Calculated properties

| crystal | symmetry | case | theory | remark | result |
|---|---|---|---|---|---|
| orthorhombic AlGaZnO$_{4}$ | Imma | Si-on-Ga substitution (SiGa) | DD-RSH-CAM | - | transition level above valence band (+1/0) 6.73 eV; transition level below conduction band (+1/0) 0.05 eV |
| NbOF3 | Cmcm | W on Nb's site | HSE06 hybrid DFT | further charges may be stable | transition level above valence band (+1/0) 3.72 eV; transition level below conduction band (+1/0) 0.32 eV |
| BaP8 | P-1 | Se on P's site, site 2i at 0.1 0.38 0.67 | HSE06 hybrid DFT | further charges may be stable | transition level above valence band (+1/-1) 0.98 eV; transition level below conduction band (+1/-1) 0.46 eV |
| Th3P4-type Hf$_{3}$N$_{4}$ | - | Sc-on-Hf substitution (ScHf) | r²SCAN with HSE06 band edges | - | transition level above valence band (0/-1) 0.01 eV; transition level below conduction band (0/-1) 1.94 eV |